DFT results

1. rhombohedral LaAgSeTe (R-3m), neutral point defect Se_i, 32-atom supercell, referenced to the pure elements: DFT-HSE06 (remark: doubtful: it includes the strain energy of another functional's geometry) ΔE_f 0.70 eV
2. YPd2Sn, (110) film, about 7 Å thick, with Rh for the outermost Pd: rev-vdW-DF2 density of states within about 0.2 eV of the Fermi energy 0.719 states/eV per atom
3. HfRuSb (F-43m), neutral Hf-on-Sb antisite, 24-atom cell: DFT-r2SCAN density of states within about 0.4 eV of the Fermi energy 0.799 states/eV per atom
4. orthorhombic NbWSe4 (Pmma): r²SCAN+rVV10 volume per atom 21.4 Å3/atom
5. Sr2CaNbO6 (P21/c), neutral Nb vacancy, 40-atom cell, from the pure elements: DFT-r2SCAN ΔE_f 11.62 eV
6. orthorhombic BaAu2GeS2Se2 (P2_12_12): DFT-r2SCAN a-axis lattice constant 7.997 Å, lattice parameter b 8.241 Å, c-axis length 6.528 Å, volumetric mass density 6.376 g/cm3, average nearest-neighbour interatomic distance 2.431 Å, average bond length from Ge to its 4 closest atoms 2.317 Å
7. cubic IrCoCuSi (F-43m), point defect Pd_Cu, 1/8 substitution: r²SCAN+rVV10+SOC density of states within about 0.4 eV of the Fermi energy 0.660 states/eV per atom
8. monoclinic Sr3Cu2Ga7 (C2/m): DFT-r2SCAN a-axis lattice constant 9.792 Å, lattice parameter b 5.662 Å, c-axis length 9.277 Å, volumetric mass density 6.051 g/cm3, average nearest-neighbour interatomic distance 2.748 Å, angle between the a and c axes of the conventional cell 110.5 deg
9. monoclinic Ga5AlN3Sb3 (Cm), neutral point defect O_i, 36-atom supercell, referenced to the pure elements: DFT-r2SCAN ΔE_f -2.75 eV
10. orthorhombic TaNbCo (Fmmm), point defect Ir_Co, 1/12 substitution: r²SCAN+rVV10 density of states within about 0.4 eV of the Fermi energy 0.888 states/eV per atom
11. tetragonal Mg4ScZn5 (P4/mmm), (110) facet, slab thickness = 9.2 Å: DFT-r2SCAN calculated bandgap 0.00 eV
12. tetragonal Pd6SnTe2 (I4mm): DFT-r2SCAN formation enthalpy -0.43 eV atom⁻¹